We ran GGA-PBEsol on a neutral molybdenum-site vacancy (site 1 of 3) in AlIrMo₅Ru (Pmm2) (calculated in a cell of 32 atoms) and found that its density of electronic states g(E) within roughly 0.4 eV on either side of the Fermi level is 0.759 states/eV per atom. We ran TM on CrMn₃MoV (I4/mmm) (remark: doubtful: the cells may be in different spin or electronic states, so their differences needn't come from the stated change) and found that its density of electronic states g(E) within roughly 0.4 eV on either side of the Fermi level is 0.872 states/eV per atom. When neutral aluminum on the molybdenum site (site 3 of 3) in Al₄Cu₄Mo₃ (Cm) (calculated in a cell of 33 atoms) is calculated with r²SCAN+D3(BJ), the density of electronic states g(E) within roughly 0.4 eV on either side of the Fermi level is 0.519 states/eV per atom. We ran HSEsol on Fe₁₀Si₂Zr (C2/m) and found that its density of electronic states g(E) within roughly 0.4 eV on either side of the Fermi level is 0.348 states/eV per atom, its spin polarisation of the electronic states near the Fermi level is -23.61 % and its largest single-site spin moment (m_max) is 3.005 μ_B.